DFT results

AlNbO4 [F-43m]; GGA-PBEsol; electron effective mass m*: 2.30 m0
ordered Mg0.5Cd0.5At2 [I4_1/a, #88]; LDA; electron effective mass m*: 0.14 m0